The band of the Zr-O stretch of OH bonded to Zr (the lower in wavenumber of 2 such; 2 modes per cell) at the reacting site before the step Zr-O-H* + Hf(NMe2)4 → Zr-O-Hf(NMe2)3* + HNMe2 (earlier: ZrCl4 binds at O-H and loses Cl as HCl, then H2O replaces the grafted group's Cl with OH, releasing HCl (three times)) on α-cristobalite SiO2(101) with 4.9 single silanols per nm² (1.6 nm² cell) was studied in PBEsol (remark: not checked against measurements; less sure, as it couples to atoms that were held; rough, from few k-points), where its sum of the two in-plane components of the infrared intensity per cell equals 520 km/mol.